Computed values

Compound & Space group & System & Functional & Remark & Net moment [μB per atom] & lab value \\
\hline
full-Heusler FeCo2In & - & - & PW91 & - & 1.30 & - \\
FeAlF5 & Immm & (100) surface, 7.2 Å film & RPBE & - & 0.57 & - \\
Heusler MnFe2Si(110) & - & 7.7 Å film & PBEsol & doubtful & 0.50 & - \\
rhombohedral ScLaBiFeO6 & R3, No. 146 & - & PBEsol & not the ground state & 0.50 & - \\
orthorhombic CoFe(010) & Cmmm, No. 65 & 8.0 Å film & PBEsol & - & 2.23 & - \\
C40 VSi2(0001) & P6422, No. 181 & 10.6 Å film & PBEsol & - & 0.19 & - \\
RuCo4 & C2/m & (001) surface, 15.8 Å film & vdW-DF-C09 & - & 1.02 & - \\
rhombohedral RhCo(10-10) & R-3m, No. 166 & 5.3 Å film & PBEsol & - & 1.24 & - \\
orthorhombic CrCTe(100) & Pmn21, No. 31 & 8.5 Å film & PBE & - & 0.67 & - \\
ramsdellite MnO2 & Pnma & (100) surface, 13.6 Å film & LDA & not the ground state & 1.00 & - \\
L12-ordered PtFe3(111) & - & 8.6 Å film & PBEsol & - & 2.22 & - \\
tetragonal MnFeNi(100) & I4mm, No. 107 & 6.1 Å film & PBEsol & doubtful & 1.23 & - \\
monoclinic Hf4Zr6AlVN12 & C2, No. 5 & - & AM05 & - & 0.05 & - \\
monoclinic LiLa2RuO6(010) & P21/c, No. 14 & 5.8 Å film & PBE & not the ground state & 0.30 & - \\
MgCr2Se4 & Fd-3m & - & PBEsol & - & 0.86 & - \\
Ni & - & (111) film, about 12 Å thick & PBEsol & - & 0.68 & - \\
O'3-NaNiO2(100) & - & 5.0 Å film & LDA & - & 0.25 & - \\
hexagonal FeBC & P63mc, No. 186 & - & LDA & - & 0.78 & - \\
RuNiCu3 & I4mm & (110) surface, 3.6 Å film & LDA & - & 0.16 & - \\
Fe2Ni & P-3m1 & - & LDA & - & 1.86 & - \\
NiBr2 & R-3m & sheet, 2 layers & rVV10 & - & 0.67 & - \\
trigonal FeCo2 & P-3m1, No. 164 & - & PW91 & - & 1.94 & - \\
monoclinic ordered FeGe0.5Si0.5 & P21, No. 4 & - & PBE & - & 0.50 & FeGe0.5Si0.5 (alloy, cubic FeSi type, P213): saturation moment per atom = 0.1 μB (polycrystal, 5 K, spontaneous moment, SQUID magnetometry) \\
hcp Co & P63/mmc & - & AM05 & - & 1.62 & saturation moment per atom = 1.7 μB (0 K) \\
tetragonal CsFe2As2(101) & I4/mmm, No. 139 & 3.6 Å film & r2SCAN & - & 0.88 & - \\
MgO & - & film with its surfaces parallel to the (001) planes, about 8 Å thick, with Ni for the outermost Mg & WC & - & 0.43 & - \\
rhombohedral CuCrS2(11-20) & R3m, No. 160 & 6.9 Å film & PBE+U & - & 0.75 & - \\
Fe2CoNi & Imm2 & (100) surface, 3.7 Å film & r2SCAN & - & 2.21 & - \\
tetragonal CoCuAl2(110) & P4/mmm, No. 123 & 8.1 Å film & PBEsol & - & 0.06 & - \\
FePd & P63/mmc & (10-10) surface, 9.3 Å film & PBEsol & - & 1.62 & - \\
CdMnCl4 & - & sheet & HSE06 & - & 0.83 & - \\
Fe3Ni2 & C2/m & (100) surface, 5.7 Å film & PBEsol & - & 1.86 & - \\